DFT results

| Compound | Case | Method | d_W–O (newly formed bond, final state) [Å] |
|---|---|---|---|
| α-quartz SiO2(0001) with 9.7 geminal silanols per nm² | reaction O-H* + WF6 → O-WF5* + HF (first ligand exchange), periodic cell with a 1.44 nm² cross section | r2SCAN+rVV10 | 1.85 |